{"compound": "Fe3Al (triiron aluminide)", "space_group": "Fm-3m", "system": "+2% biaxial (111) strain at constant perpendicular cell length", "method": "PBEsol+DMFT", "largest lasting moment of a d shell in the paramagnet [μB]": 2.262, "largest instantaneous moment of a d shell [μB]": 2.574}
{"compound": "In2AuNi2Pd", "space_group": "Cmmm", "method": "PBEsol+DMFT", "largest lasting moment of a d shell in the paramagnet [μB]": 0.135, "largest instantaneous moment of a d shell [μB]": 0.995, "mass enhancement of the quasiparticles": 1.423}
{"compound": "HfGa2-type Al2Ti", "system": "(001)-plane biaxial strain: +0.75%", "method": "PBEsol+DMFT", "largest lasting moment of a d shell in the paramagnet [μB]": 0.090, "largest instantaneous moment of a d shell [μB]": 1.650, "mass enhancement of the quasiparticles": 1.149}
{"compound": "Ti6AgAu", "space_group": "Pm-3", "method": "PBEsol+DMFT", "largest lasting moment of a d shell in the paramagnet [μB]": 0.217, "largest instantaneous moment of a d shell [μB]": 1.679, "mass enhancement of the quasiparticles": 1.249}
{"compound": "V6CO2", "space_group": "P-31m", "method": "PBEsol+DMFT", "largest lasting moment of a d shell in the paramagnet [μB]": 0.237, "largest instantaneous moment of a d shell [μB]": 1.856, "mass enhancement of the quasiparticles": 1.372}
{"compound": "Fe2YGeP", "space_group": "I4mm", "system": "uniaxial strain ∥ [110]: -2.4%", "method": "PBEsol+DMFT", "largest lasting moment of a d shell in the paramagnet [μB]": 0.239, "largest instantaneous moment of a d shell [μB]": 1.691, "mass enhancement of the quasiparticles": 1.317}
{"compound": "TiV3S5Te3", "space_group": "P3m1", "method": "PBEsol+DMFT", "largest lasting moment of a d shell in the paramagnet [μB]": 0.675, "largest instantaneous moment of a d shell [μB]": 1.937, "mass enhancement of the quasiparticles": 1.564}
{"compound": "SnV", "space_group": "P6/mmm", "system": "+2% biaxial (10-10) strain at constant perpendicular cell length", "method": "PBEsol+DMFT", "largest lasting moment of a d shell in the paramagnet [μB]": 0.589, "largest instantaneous moment of a d shell [μB]": 2.023, "mass enhancement of the quasiparticles": 1.657}
{"compound": "CaCo2As2", "space_group": "I4/mmm", "system": "on the lattice of YCo2As2", "method": "PBEsol+DMFT", "largest lasting moment of a d shell in the paramagnet [μB]": 0.382, "largest instantaneous moment of a d shell [μB]": 1.397, "mass enhancement of the quasiparticles": 1.686}
{"compound": "Ta2Hf3CrN6", "space_group": "C2/m", "system": "on the lattice of Ta2W3CrN6", "method": "PBEsol+DMFT", "largest lasting moment of a d shell in the paramagnet [μB]": 0.229, "largest instantaneous moment of a d shell [μB]": 1.692, "mass enhancement of the quasiparticles": 1.111}
{"compound": "NiPt3Se4", "space_group": "Fmmm", "system": "on the lattice of NiPt3S4", "method": "PBEsol+DMFT", "largest lasting moment of a d shell in the paramagnet [μB]": 0.024, "largest instantaneous moment of a d shell [μB]": 0.929, "mass enhancement of the quasiparticles": 1.074}
{"compound": "cubic Laves phase Co2Y", "space_group": "Fd-3m", "system": "+1.6% biaxial (111) strain at constant perpendicular cell length", "method": "PBEsol+DMFT", "largest lasting moment of a d shell in the paramagnet [μB]": 0.397, "largest instantaneous moment of a d shell [μB]": 1.501, "mass enhancement of the quasiparticles": 1.683}
{"compound": "MnMgRb2F6", "space_group": "P4/mmm", "system": "(001)-plane biaxial strain: +1.5%", "method": "PBEsol+DMFT", "remark": "not the ground state", "largest lasting moment of a d shell in the paramagnet [μB]": 4.919, "largest instantaneous moment of a d shell [μB]": 4.927}
{"compound": "Ti3Si", "space_group": "Fm-3m", "method": "PBEsol+DMFT", "largest lasting moment of a d shell in the paramagnet [μB]": 0.723, "largest instantaneous moment of a d shell [μB]": 1.746, "mass enhancement of the quasiparticles": 1.539}
{"compound": "Au2Ni5FeN2", "space_group": "I4/mmm", "method": "PBEsol+DMFT", "largest lasting moment of a d shell in the paramagnet [μB]": 2.563, "largest instantaneous moment of a d shell [μB]": 2.781}
{"compound": "Au7Mn2", "space_group": "P-31m", "method": "PBEsol+DMFT", "remark": "not the ground state", "largest lasting moment of a d shell in the paramagnet [μB]": 3.926, "largest instantaneous moment of a d shell [μB]": 4.003}
{"compound": "Pd2Pt2Al", "space_group": "I4/mmm", "system": "+2% uniaxial strain along [100]", "method": "PBEsol+DMFT", "largest lasting moment of a d shell in the paramagnet [μB]": 0.019, "largest instantaneous moment of a d shell [μB]": 0.692, "mass enhancement of the quasiparticles": 1.006}
{"compound": "Pb2FeTaO6 (lead iron tantalate)", "space_group": "Pmm2", "system": "uniaxial strain ∥ [001]: -1%", "method": "PBEsol+DMFT", "remark": "not the ground state", "largest lasting moment of a d shell in the paramagnet [μB]": 4.671, "largest instantaneous moment of a d shell [μB]": 4.701}
{"compound": "RuCo5", "space_group": "Cmmm", "method": "PBEsol+DMFT", "largest lasting moment of a d shell in the paramagnet [μB]": 0.709, "largest instantaneous moment of a d shell [μB]": 1.628, "mass enhancement of the quasiparticles": 2.062}
{"compound": "HTT NiLa2O4", "system": "+1.8% [100]/[001] shear strain", "method": "PBEsol+DMFT", "remark": "not the ground state", "largest lasting moment of a d shell in the paramagnet [μB]": 1.826, "largest instantaneous moment of a d shell [μB]": 1.881}
{"compound": "Nb3TeI7", "space_group": "P3m1", "method": "PBEsol+DMFT", "largest lasting moment of a d shell in the paramagnet [μB]": 0.081, "largest instantaneous moment of a d shell [μB]": 1.686}
{"compound": "AgTi", "space_group": "P4/mmm", "method": "PBEsol+DMFT", "largest lasting moment of a d shell in the paramagnet [μB]": 0.445, "largest instantaneous moment of a d shell [μB]": 1.738, "mass enhancement of the quasiparticles": 1.399}
{"compound": "ordered Hf0.25Zr0.5Ti0.25O2", "space_group": "C222", "system": "(010)-plane biaxial strain: -3%", "method": "PBEsol+DMFT", "largest lasting moment of a d shell in the paramagnet [μB]": 0.000, "largest instantaneous moment of a d shell [μB]": 1.159}
{"compound": "FeMg5S6", "space_group": "C2/m", "method": "PBEsol+DMFT", "largest lasting moment of a d shell in the paramagnet [μB]": 3.816, "largest instantaneous moment of a d shell [μB]": 3.843}
{"compound": "PdBaS3", "space_group": "P6_3/mmc", "method": "PBEsol+DMFT", "largest lasting moment of a d shell in the paramagnet [μB]": 0.031, "largest instantaneous moment of a d shell [μB]": 0.940}
{"compound": "VN (vanadium nitride)", "space_group": "I4/mmm", "system": "cell parameters taken from MnN", "method": "PBEsol+DMFT", "largest lasting moment of a d shell in the paramagnet [μB]": 0.531, "largest instantaneous moment of a d shell [μB]": 1.821, "mass enhancement of the quasiparticles": 1.708}
{"compound": "Co2C", "space_group": "Pnnm", "system": "-0.8% uniaxial strain along [001]", "method": "PBEsol+DMFT", "largest lasting moment of a d shell in the paramagnet [μB]": 0.213, "largest instantaneous moment of a d shell [μB]": 1.451, "mass enhancement of the quasiparticles": 1.521}
{"compound": "V6HfP4", "space_group": "P-6m2", "method": "PBEsol+DMFT", "largest lasting moment of a d shell in the paramagnet [μB]": 0.333, "largest instantaneous moment of a d shell [μB]": 1.859, "mass enhancement of the quasiparticles": 1.293}
{"compound": "CuIn2O4", "space_group": "I4/mmm", "method": "PBEsol+DMFT", "largest lasting moment of a d shell in the paramagnet [μB]": 0.487, "largest instantaneous moment of a d shell [μB]": 0.864, "mass enhancement of the quasiparticles": 4.652}
{"compound": "Co3Ir", "space_group": "Pm-3m", "system": "cell parameters taken from IrPd3", "method": "PBEsol+DMFT", "largest lasting moment of a d shell in the paramagnet [μB]": 1.640, "largest instantaneous moment of a d shell [μB]": 1.941, "mass enhancement of the quasiparticles": 6.344}
{"compound": "Zn4FeTi5", "space_group": "P4/mmm", "system": "cell parameters taken from Zr5FeZn4", "method": "PBEsol+DMFT", "largest lasting moment of a d shell in the paramagnet [μB]": 0.873, "largest instantaneous moment of a d shell [μB]": 1.953, "mass enhancement of the quasiparticles": 1.616}
{"compound": "Fe2CoMn3", "space_group": "P2/m", "system": "on the lattice of Fe2CoPt3", "method": "PBEsol+DMFT", "largest lasting moment of a d shell in the paramagnet [μB]": 3.546, "largest instantaneous moment of a d shell [μB]": 3.707}